Computed values

compound	space group	system	theory	remark	result
InNbSi<sub>2</sub>	R3m	(11-20) facet, 6.9 Å film	GGA-PBEsol	-	density of states within about 0.2 eV of the Fermi energy 0.499 states/eV per atom
Ge<sub>2</sub>Si<sub>2</sub>TaW	-	(100)-oriented film, about 8 Å thick (on the ordered crystal's own axes), with C for the outermost Ge	r2SCAN+SOC	-	density of states within about 0.2 eV of the Fermi energy 0.477 states/eV per atom
AuInSn	C2/m	(110) facet, 10.7 Å film	LDA (VWN)	-	density of states within about 0.2 eV of the Fermi energy 0.471 states/eV per atom
CoFePt<sub>2</sub>	Pmmm	(110) facet, 6.5 Å film	BLYP	-	density of states within about 0.2 eV of the Fermi energy 1.005 states/eV per atom; near-E<sub>F</sub> spin polarization -64.77 %; maximum site-projected spin moment 3.118 μ_B
AgAl<sub>3</sub>	P2/c	(010) facet, 11.5 Å film	GGA-PBE	-	density of states within about 0.2 eV of the Fermi energy 0.379 states/eV per atom
1T-VTe2	P-3m1	sheet, 2 layers	PBE+D3(BJ)	-	density of states within about 0.2 eV of the Fermi energy 0.672 states/eV per atom; near-E<sub>F</sub> spin polarization -8.76 %; maximum site-projected spin moment 0.636 μ_B
Li3Ag	P63/mmc	(0001) surface, 7.0 Å film	WC	-	density of states within about 0.2 eV of the Fermi energy 0.509 states/eV per atom
MoN<sub>2</sub>Ti	P-3m1	(10-10) facet, 9.8 Å film	DFT-LDA	-	density of states within about 0.2 eV of the Fermi energy 0.446 states/eV per atom
rutile VO2	P42/mnm	-	DFT-LDA	-	density of states within about 0.2 eV of the Fermi energy 0.536 states/eV per atom; near-E<sub>F</sub> spin polarization 86.64 %; maximum site-projected spin moment 1.124 μ_B
Si<sub>2</sub>TaTi	Immm	-	GGA-PBE	-	density of states within about 0.2 eV of the Fermi energy 0.481 states/eV per atom; avg. Fermi velocity v<sub>F</sub> 5.404 10⁵ m/s
TiSi2	-	(100) film, about 7 Å thick	GGA-PBE	-	density of states within about 0.2 eV of the Fermi energy 0.629 states/eV per atom
La	-	(10-10) film, about 10 Å thick, with Li for the outermost La	r2SCAN+rVV10	-	density of states within about 0.2 eV of the Fermi energy 1.159 states/eV per atom
NbSSe	P-3m1	2D sheet, 2 layers	DFT-LDA	-	density of states within about 0.2 eV of the Fermi energy 0.874 states/eV per atom
Ag<sub>2</sub>Y<sub>3</sub>	P4/mbm	(100) facet, 4.2 Å film	GGA-PBE	-	density of states within about 0.2 eV of the Fermi energy 1.440 states/eV per atom
BiO<sub>2</sub>Y<sub>2</sub>	I4/mmm	(100) facet, 5.8 Å film	r2SCAN meta-GGA	doubtful	density of states within about 0.2 eV of the Fermi energy 0.234 states/eV per atom
marcasite FeTe2	Pnnm	(001) surface, 3.8 Å film	GGA-PBEsol	doubtful	density of states within about 0.2 eV of the Fermi energy 0.968 states/eV per atom
W3Mo2	C2/m	-	PBE+rVV10L	-	density of states within about 0.2 eV of the Fermi energy 0.491 states/eV per atom
CrNi3	P-6m2	(11-20) surface, 3.7 Å film	GGA-PBEsol	-	density of states within about 0.2 eV of the Fermi energy 1.637 states/eV per atom; near-E<sub>F</sub> spin polarization -38.28 %; maximum site-projected spin moment 0.715 μ_B
As<sub>2</sub>MnNb	P-3m1	-	PW91	-	density of states within about 0.2 eV of the Fermi energy 0.630 states/eV per atom; avg. Fermi velocity v<sub>F</sub> 2.888 10⁵ m/s; near-E<sub>F</sub> spin polarization -19.83 %; maximum site-projected spin moment 2.164 μ_B
CoNi<sub>2</sub>Si<sub>6</sub>	P-3m1	-	GGA-PBE	-	density of states within about 0.2 eV of the Fermi energy 0.169 states/eV per atom
Mo	Im-3m	(110) surface, 15.7 Å film	GGA-PBEsol	-	density of states within about 0.2 eV of the Fermi energy 0.791 states/eV per atom
Al<sub>2</sub>Cu<sub>3</sub>Ni<sub>3</sub>	R-3m	-	r2SCAN+rVV10	-	density of states within about 0.2 eV of the Fermi energy 0.506 states/eV per atom
L12 Fe<sub>3</sub>Pt	-	(111) facet, 4.3 Å film	GGA-PBE	-	density of states within about 0.2 eV of the Fermi energy 1.174 states/eV per atom; near-E<sub>F</sub> spin polarization -63.65 %; maximum site-projected spin moment 2.994 μ_B
CoNiCu	Imm2	(010) surface, 9.0 Å film	GGA-PBEsol	-	density of states within about 0.2 eV of the Fermi energy 1.284 states/eV per atom; near-E<sub>F</sub> spin polarization -76.35 %; maximum site-projected spin moment 1.869 μ_B